{"compound": "CaTiIr2Ge", "space_group": "I-4m2, No. 119", "system": "(100) slab, 4.0 Å slab", "method": "HSE06", "work function [eV]": 3.41}
{"compound": "Ca5Zn4Ga", "space_group": "P4/mmm, No. 123", "system": "(101) slab, 10.6 Å slab", "method": "r2SCAN", "work function [eV]": 3.07}
{"compound": "W7Co6", "space_group": "R-3m, No. 166", "system": "(10-11) slab, 4.1 Å slab", "method": "PBEsol", "work function [eV]": 4.68}
{"compound": "FrVTe2", "space_group": "C2/c", "system": "(001) surface, 11.3 Å film", "method": "r2SCAN+D3(BJ)", "remark": "doubtful: the cell's symmetry or starting geometry may have kept it from a lower structure", "work function [eV]": 4.11}